Compound, Symmetry, System, Functional, Remark, Phonon-limited resistivity at 300 K [μΩ cm], observed
orthorhombic Mo2C, Pnnm, in the Nb2C lattice, DFT-r2SCAN, -, 44.9, unstrained Mo2C (phase not stated): resistivity = 71 μΩ cm
K, Im-3m, +2% biaxial strain in the (001) plane, DFT-r2SCAN, -, 3.9, "unstrained K (bcc, Im-3m): resistivity = 7 μΩ cm"
tetragonal Mg4ZnSn, P4/mmm, -, DFT-r2SCAN, -, 10.5, -
hexagonal Ta5WN6, P-6, -, DFT-r2SCAN, -, 46.0, -
hexagonal VTaCN, P-6m2, -, DFT-PBEsol, -, 20.1, -
orthorhombic Zr3CN2, Immm, -, DFT-r2SCAN, -, 14.2, -
hexagonal MgTi, P-6m2, -, DFT-r2SCAN, doubtful, 42.6, -
rock salt ZrN, -, ε_biax = -1.5% in the (111) plane, DFT-PBEsol, -, 10.8, "unstrained ZrN (fcc, Fm-3m): resistivity = 21 μΩ cm"
tetragonal IrPd3Al4, P4/mmm, -, DFT-r2SCAN, -, 11.1, -
trigonal Ta2NbWC2, P3m1, -, DFT-PBEsol, -, 16.9, -
fcc Au, -, -, DFT-PBEsol, -, 2.4, resistivity = 2.19 μΩ cm (293 K)
rhombohedral Zr3Mo3N4, R32, -, DFT-PBEsol, -, 66.6, -
YIr3B2, P6/mmm, -, DFT-PBEsol, -, 43.2, -
trigonal ZrTaNb, P3m1, -, DFT-PBEsol, -, 58.1, -
rhombohedral LaNiZnGe, R3m, -, DFT-PBEsol, -, 49.9, -
hexagonal Ta2PtAl3, P63/mmc, in the Ta2NiAl3 lattice, DFT-r2SCAN, -, 14.0, -
cubic RuAuZn2, Fm-3m, -, DFT-PBEsol, -, 5.2, -
orthorhombic ScRuGa, Cmcm, -, DFT-PBEsol, doubtful, 58.9, -
NbPdGa, P-6m2, -, DFT-PBEsol, -, 60.8, -
CaRh2B2, Fddd, -, DFT-r2SCAN, -, 38.6, -
orthorhombic NbTiN2, Pmc21, -, DFT-r2SCAN, -, 55.3, -
tetragonal ordered WGe0.5Si1.5, P4mm, -, DFT-PBEsol, -, 13.8, -
tetragonal CuGaGe, P4/nmm, -, DFT-PBEsol, -, 14.2, -
rhombohedral Ga2NAs, R3m, -, DFT-PBEsol, -, 46.2, -